Calculated properties

MgNiSi in P4/nmm, (100) slab, 5.8 Å film by PET-OMat-S (machine-learned potential) -> surface energy 1.2 J/m2
Zr3Ru2Si4 in C2/m, (010) slab, 4.0 Å film by r2SCAN -> mean distance to the nearest neighbour 2.462 Å, distance between the film's outermost nuclei 2.336 Å, shortest distance between two atoms 2.340 Å
LiZrAu4 in F-43m by LDA -> density of states within about 0.4 eV of the Fermi level 0.623 states/eV per atom
H4MnPO5F in P-1, point defect Fe_Mn, 1 in 4 by r2SCAN+rVV10 -> lattice constant a 5.419 Å, lattice constant b 5.624 Å, lattice constant c 7.860 Å, mean distance from the doped site to its 6 nearest neighbours 2.127 Å, change in volume per atom -0.980 %